DFT results

Task: estimate the SCAN result for monoclinic Al3As3Ga3PSb2 in Cm (uniaxial strain ε = +1.5% along [100]).
Answer: calculated minimum direct band gap 1.266 eV